DFT results

[r2SCAN+rVV10] C₁₃H₂₂B₂N₂Zn in P-1, #2: cell volume per atom = 8.7 Å^3/atom
[r2SCAN] Zn₃Au₄Zr₂ in C2/m, #12: d_NN(Zn–Zn) = 2.40 Å, minimum Au–Zn interatomic distance = 2.61 Å, minimum Zr–Au interatomic distance = 2.79 Å
[r2SCAN+rVV10] PaAg₂Tl₃Se₆ in C2/m, #12: optical absorption per unit volume of a small spherical particle in water between 400 and 700 nm = 12 μm²/μm³, optical absorption per unit volume of a small spherical particle in water between 700 and 1350 nm = 6.1 μm²/μm³
[r2SCAN] Al₄Ir₂Ca in Pnma, #62: plasma frequency = 3.52 eV, RMS Fermi velocity = 4.19 ×10⁵ m/s, product of resistivity and mean free path = 17.8 ×10⁻¹⁶ Ω m², plasma frequency along the direction where it is lowest = 2.81 eV, largest intraband plasma frequency = 4.37 eV, ρλ product along the best axis = 12.0 ×10⁻¹⁶ Ω m²
[r2SCAN] Zn₈Au₄Ag in Pmm2, #25: formation enthalpy = -0.12 eV per atom
[r2SCAN] Au₄Cu₈Ge in Pmm2, #25: average Bader charge of Cu = 0.20 e, average Bader charge of Au = -0.43 e, average Bader charge of Ge = 0.09 e
[r2SCAN+rVV10] barium oxide in Pm-3n, #223: first-order pressure coefficient of the electronic gap = -63.3 meV/GPa, theoretical band-gap deformation potential dE_g/d ln V = 2.85 eV, theoretical V(∂E_g^dir/∂V) = 2.85 eV, bulk modulus −V(∂P/∂V) = 45.1 GPa [measured: BaO (Fm-3m): bulk modulus = 74.06 GPa (298 K, isothermal)]
[r2SCAN] La10Si3Sb3 in P-62m: plasma frequency = 2.15 eV, RMS Fermi velocity = 2.80 ×10⁵ m/s, product of resistivity and mean free path = 34.9 ×10⁻¹⁶ Ω m², plasma frequency along the direction where it is lowest = 1.92 eV, largest intraband plasma frequency = 2.56 eV, ρλ product along the best axis = 27.7 ×10⁻¹⁶ Ω m²